{"compound": "bare α-Al₂O₃(0001) treated so that O is replaced by 2 Cl (2.9 per nm²)", "system": "recoil ejection of AlCl from the surface, kick along the outward normal to the group fragment of 1 Al and 1 Cl as a whole, which has 2 Al-O and 2 Al-Cl bonds to the surface and whose Al lies 1.64 Å below the highest atom, 1.37 nm² cell at 0 K", "method": "r2SCAN molecular dynamics", "remark": "not checked against measurements", "estimated final outward KE of escaped AlCl₃ following a recoil of 11.55 eV [eV]": 1.64, "estimated final outward KE of escaped AlCl₃ following a recoil of 14.44 eV [eV]": 3.62}